tetragonal intermetallic CoPd3 [P4/mmm], +1% biaxial strain in the (001) plane
functional: HSE06 hybrid DFT
volume: 14.6 Å³ per atom

cubic intermetallic ZrPtIn [F-43m]
functional: PET-OMAD-S (machine-learned potential)
v_L (polycrystal): 3.895 km/s
polycrystalline transverse sound velocity: 1.515 km/s
Debye characteristic temperature from elastic data: 183.9 K

monoclinic potassium silver zinc sulfide (KAgZnS2) [P2/c]
functional: DD-RSH-CAM
calculated energy gap: 3.50 eV

orthorhombic As4 B5 N1 [Imm2]
functional: r2SCAN meta-GGA
calculated density: 5.088 g/cc
average nearest-neighbour interatomic distance: 1.879 Å
cell length a: 3.258 Å
b-axis length: 16.20 Å
lattice constant c: 4.547 Å
d_avg (B site to first-shell neighbours): 1.931 Å

Al2AsSb [P-4m2]
functional: DFT (PBEsol)
remark: doubtful
average ε_∞: 11.30
isotropically averaged refractive index n(λ → ∞): 3.362

orthorhombic intermetallic TaW5 [Cmmm], at 6 GPa
functional: CHGNet 0.3.0 (machine-learned potential)
lowest zone-center optical phonon frequency (negative if imaginary): 66.34 cm⁻¹

RbAuF6 [R-3]
functional: DFT-LDA
average ε_∞: 2.573
isotropically averaged refractive index n(λ → ∞): 1.604
birefringence (n_e − n_o): 0.027

monoclinic As1 F4 K1 [C2]
functional: QSGW
calculated smallest direct gap: 9.847 eV

cubic intermetallic ZrMoCo4 [F-43m]
functional: r²SCAN+rVV10
remark: doubtful: a missing or small moment may come from starting with too little spin, or none
E_f: 0.09 eV/atom

hexagonal O2 P1 Se1 Ti4 [P-6m2]
functional: HSE06 hybrid DFT
remark: doubtful: it includes the strain energy of another functional's geometry
E_f: -1.67 eV/atom

monoclinic scandium oxyiodide [C2/m]
functional: rVV10
E_f: -2.84 eV/atom

rhombohedral Cl1 F1 Rb2 [R-3m]
functional: HSE06+BSE
E_b^exc of the direct-exciton ground state: 1.081 eV
E_opt (first bright exciton): 5.135 eV
BSE refractive index at 589 nm: 1.627